Calculations on a neutral Ag-on-Pd antisite in PdAg (P-6m2) (36-atom cell) with HSE06 yield a density of states within about 0.4 eV of the Fermi level of 0.321 states/eV per atom.

With r²SCAN+SOC, we obtain for Pb substituting for Ga in Sr6RhGa2 (P31m) (1 in 6) a density of states within about 0.4 eV of the Fermi level of 0.665 states/eV per atom.